Simulation summary

one In adatom at the triangular-microfaceted B step of the Au(111) surface was studied in PBEsol (remark: the same calculation in r2SCAN+rVV10 missed its lab check on barriers), where its energy barrier for adatom hops across the upper terrace equals 0.083 eV, its Ea for hopping along the step foot equals 0.228 eV, its downhill hopping barrier across the step, from the upper edge equals 0.193 eV, its Ehrlich–Schwoebel barrier for hopping (step-descent saddle energy minus terrace saddle energy) equals 0.103 eV, its interlayer diffusion barrier by the exchange (push-out) mechanism, from the upper step edge equals 0.213 eV and its EES (exchange), descent saddle relative to terrace saddle equals 0.123 eV.